substitutional Y on the Hf site with a paired O vacancy at the 180° domain boundary on the (110) plane in polar Pca2₁ Hf$_{0.5}$Zr$_{0.5}$O$_{2}$, tetragonal mode reversed, polar layers unshifted, cations ordered in alternating (001) planes, net defect charge +1, positions (0, 0, 0) and (0.25, -0.25, 0.25) in the non-polar parent unit cell, O site with CN = 3, 74 Å² of wall per defect pair / r2SCAN+rVV10 / shortest bond of Y (at its best place at the wall): 2.14 Å / Bader charge of Y (at its best place at the wall): 2.24 e / shortest bond of Y (in its preferred domain): 2.13 Å / Bader charge of Y (in its preferred domain): 2.22 e